DFT-LDA run on Ge2SiSn (P2, No. 3) finished: cell length a = 2.896 Å, b lattice parameter = 7.345 Å, lattice constant c = 3.904 Å, crystal density = 6.281 g/cm³, average nearest-neighbor distance = 2.609 Å, lattice parameter β (conventional cell) = 111.6 degrees
SevenNet-0 (machine-learned potential) run on Zn2In2O5 (P63/mmc) finished: cell volume per atom = 13 Å^3/atom
GGA-PBE run on MgCd3Zn2O6 (P3m1) finished: enthalpy of formation = -1.4 eV per atom
GGA-PBE run on Fe5NiO8 (R-3m, No. 166) (remark: not the ground state) finished: degree of spin polarisation around E_F = -18.32 %, largest atomic spin magnetic moment = 3.778 μB